Computed values

ordered AgBS<sub>1.5</sub>Se<sub>0.5</sub> [P1], P1 order with 40% unlike pairs / r²SCAN (remark: doubtful: a label or description may not fit the structure that was computed) / E − E(C2 order, 46% unlike pairs) 3.441 meV/atom